formula, system, functional, remark, C_Q (e²qQ/h) of ⁷¹Ga [MHz]
amorphous InGaZnO4, "Ga atom (bonded to 4 O; 2.90 Å from the defect) at an O vacancy holding one H (charge -1; as H on metal; the missing O was bonded to 2 Ga and 1 Zn; nearest metals Ga at 1.9 Å, Zn at 2.5 Å, Ga at 2.9 Å, Ga at 3.1 Å and In at 3.6 Å)", LAK on r2SCAN geometries, "such values missed their lab check; a learned potential made the glass; metals trap two of the electrons, and in HSE06 such forms are almost never as stable as charge +1; includes a lasting rearrangement of the glass", 14.1